Simulation summary

A C atom (in CH3; bonded to 3 H, and to Si of the surface) of reacted AlMe2(OiPr) (split into C4H10AlO (on Ge and Si) and CH3 (on Si)) on buckled-dimer Si0.5Ge0.5(100)p(2×2) surface without adsorbates (areal coverage of 0.82 per square nanometer) was studied in r2SCAN ΔSCF on r2SCAN+rVV10 geometries (remark: its lab check passed, but had no case like this; one random arrangement of the alloy; other products may be lower), where its BE(C 1s) relative to E_vac of the surface prior to adsorption (single-line experimental calibration) equals 288.95 eV.
Within HSE06 ΔSCF on r2SCAN+rVV10 geometries, a C atom (in C2H7NOSb; bonded to 3 H and N; C-N 1.47 Å) of the adsorbed product of the step O-Sb(NMe2)2* + H2O → O-Sb(NMe2)(OH)* + HNMe2 (earlier: Sb(NMe2)3 binds at O-H and loses NMe2 as HNMe2) on α-cristobalite SiO2(101) surface with 4.9 single silanol groups per nm² (areal coverage of 0.61 per square nanometer) (remark: its lab check passed, but had no case like this; the product may have lower forms; less sure, as electrons probably drifted into a level that the hole pulls down) is found to have a BE(C 1s) relative to E_vac of the surface prior to adsorption (single-line experimental calibration) of 291.90 eV.
Within RPBE ΔSCF on r2SCAN+rVV10 geometries, a C atom (bonded to 2 H, C and P) of intact adsorbed BuPO3H2 on O(2×2)/Ru(0001) surface with hcp-site O at 1/4 ML coverage (areal coverage of 0.57 per square nanometer) (remark: its lab check passed, but had no case like this) is found to have a C 1s binding energy (referenced to the Fermi level, calibrated to one measured line) of 285.18 eV.
A C atom (in C6H16HfN2; bonded to 2 H, N and C; one of 2 alike) of the adsorbed product of the step O-H* + O-Hf(NEtMe)3* → (O)2Hf(NEtMe)2* + HNEtMe (earlier: Hf(NEtMe)4 binds at O-H and loses NEtMe as HNEtMe) on amorphous Ta2O5 with 4.7 OH groups/nm² (areal coverage of 0.79 per square nanometer) was studied in r2SCAN ΔSCF on r2SCAN+rVV10 geometries (remark: its lab check passed, but had no case like this; one small patch, and a learned potential made the glass; the surface is metastable, as it has a lower form; the product may have lower forms), where its BE(C 1s) relative to E_vac of the surface prior to adsorption (single-line experimental calibration) equals 290.37 eV.
A C atom (bonded to 2 H, N and C; one of 4 alike) of intact adsorbed Hf(NEtMe)4 on clean Mo(110) (areal coverage of 0.65 per square nanometer) was studied in RPBE ΔSCF on r2SCAN+rVV10 geometries (remark: its lab check passed, but had no case like this), where its C 1s binding energy (referenced to the Fermi level, calibrated to one measured line) equals 285.57 eV.
A C atom (bonded to H and 2 C) of intact adsorbed acetylacetone (enol) on OH-terminated α-Al2O3(0001) with terminal and bridging OH densities of 5.1 and 5.1 nm⁻², respectively (areal coverage of 0.73 per square nanometer) was studied in HSE06 ΔSCF on r2SCAN+rVV10 geometries (remark: a bond of the surface opens), where its BE(C 1s) relative to E_vac of the surface prior to adsorption (single-line experimental calibration) equals 290.98 eV.
Within r2SCAN ΔSCF on r2SCAN+rVV10 geometries, a C atom (in C3H9Si; bonded to 3 H and Si; C-Si 1.86 Å; one of 2 alike) of reacted SiMe3Cl (split into C3H9Si (on O) and Cl (on Zn)) on bare wurtzite ZnO(10-10) (coverage 0.75 per nm²) (remark: its lab check passed, but had no case like this; other products may be lower) is found to have a BE(C 1s) relative to E_vac of the surface prior to adsorption (single-line experimental calibration) of 289.12 eV.
Within r2SCAN ΔSCF on r2SCAN+rVV10 geometries, a surface C atom (bonded to H and 3 C; 0.1 Å above the adsorbate-free surface's top heavy atom) beside reacted EtOH (split into C2H5O (on C) and H (on C)) on bare diamond(100), with symmetric dimers (2×1) (coverage 0.99 per nm²) (remark: other products may be lower) is found to have a BE(C 1s) relative to E_vac of the surface prior to adsorption (single-line experimental calibration) of 290.44 eV, a C 1s core-level shift with respect to the substrate line of -0.52 eV, an initial-state contribution to the C 1s core-level shift relative to the substrate peak of -0.67 eV and a C 1s final-state shift vs. the substrate line of 0.15 eV.
A C atom (in C6H16HfN2; bonded to 3 H and C; 0.6 Å below the adsorbate-free surface's top heavy atom) of the adsorbed product of the step O-H* + O-Hf(NEtMe)3* → (O)2Hf(NEtMe)2* + HNEtMe (earlier: Hf(NEtMe)4 binds at O-H and loses NEtMe as HNEtMe) on amorphous InGaZnO4 with 6.9 OH per nm² (coverage 0.86 per nm²) was studied in HSE06 ΔSCF on r2SCAN+rVV10 geometries (remark: its lab check passed, but had no case like this; one small patch, and a learned potential made the glass; the surface is metastable, as it has a lower form; the product may have lower forms), where its BE(C 1s) relative to E_vac of the surface prior to adsorption (single-line experimental calibration) equals 289.67 eV.
A C atom (bonded to 3 H and Al; one of 2 alike) of intact adsorbed AlMe2(OiPr) on unpassivated germanium (100) in the p(2×2) tilted-dimer structure (areal coverage of 0.78 per square nanometer) was studied in HSE06 ΔSCF on r2SCAN+rVV10 geometries (remark: its lab check passed, but had no case like this), where its BE(C 1s) relative to E_vac of the surface prior to adsorption (single-line experimental calibration) equals 287.96 eV.
Within HSE06 ΔSCF on r2SCAN+rVV10 geometries, a C atom (in C2H5Zn; bonded to 3 H and C) of the adsorbed product of the step O-H* + ZnEt2 → O-ZnEt* + C2H6 on hydroxylated monoclinic HfO2(001), with 7.6 bridging OH per nm² (coverage 0.95 per nm²) (remark: its lab check passed, but had no case like this; the product may have lower forms) is found to have a BE(C 1s) relative to E_vac of the surface prior to adsorption (single-line experimental calibration) of 289.37 eV.
Within PBEsol ΔSCF on r2SCAN+rVV10 geometries, a C atom (in C11H10Co2O5; bonded to O and Co) of the adsorbed product of the step CCTBA → CO* + C11H10Co2O5* (CCTBA dissociates at its Co-C bond) on clean Cu(111) (areal coverage of 1.14 per square nanometer) (remark: its lab check passed, but had no case like this; the product may have lower forms) is found to have a C 1s binding energy (referenced to the Fermi level, calibrated to one measured line) of 286.57 eV.
A C atom (in C5H7O2; bonded to O and 2 C; one of 2 alike) of reacted acetylacetone (enol) (split into C5H7O2 (on Si) and H (on N)) on clean β-Si3N4(10-10) slab (areal coverage of 0.76 per square nanometer) was studied in r2SCAN ΔSCF on r2SCAN+rVV10 geometries (remark: its lab check passed, but had no case like this; other products may be lower; less sure, as electrons probably drifted into a level that the hole pulls down), where its BE(C 1s) relative to E_vac of the surface prior to adsorption (single-line experimental calibration) equals 292.40 eV.
Within r2SCAN ΔSCF on r2SCAN+rVV10 geometries, a C atom (in C7H13N2Ti; bonded to H, 2 C and Ti; one of 5 alike) of the adsorbed product of the step N-Ti(C5H5)(NMe2)2* + NH3 → N-Ti(C5H5)(NH2)(NMe2)* + HNMe2 (earlier: TiCp(NMe2)3 binds at N-H and loses NMe2 as HNMe2) on NH-terminated TiN(111) (1 ML of NH on the sites of the next N layer) (areal coverage of 1.08 per square nanometer) (remark: its lab check passed, but had no case like this; an idealized termination; the product may have lower forms; the hole is probably overscreened in this small cell; a charge-transfer final state, so the main line may lie higher) is found to have a C 1s binding energy (referenced to the Fermi level, calibrated to one measured line) of 285.50 eV.
Within PBEsol ΔSCF on r2SCAN+rVV10 geometries, a C atom (in C5H2F6O2; bonded to 3 F and C; C-F 1.33 to 1.36 Å, C-C 1.54 Å) of reacted hexafluoroacetylacetone (enol) (inserted into a surface Si-Si bond) on F/Si(100)-(2×1) (1 ML, one F per dimer atom) (areal coverage of 0.85 per square nanometer) (remark: its lab check passed, but had no case like this; other products may be lower) is found to have a BE(C 1s) relative to E_vac of the surface prior to adsorption (single-line experimental calibration) of 297.55 eV.
Within HSE06 ΔSCF on r2SCAN+rVV10 geometries, a C atom (in C2H6GaO; bonded to 3 H and C) of the adsorbed product of the step O-GaEt2* + H2O → O-GaEt(OH)* + C2H6 (earlier: GaEt3 binds at O-H and loses Et as C2H6) on hydroxylated rutile SnO2(110) (OH_t 4.7 nm⁻², OH_br 4.7 nm⁻²) (areal coverage of 0.78 per square nanometer) (remark: its lab check passed, but had no case like this; the product may have lower forms) is found to have a BE(C 1s) relative to E_vac of the surface prior to adsorption (single-line experimental calibration) of 289.82 eV.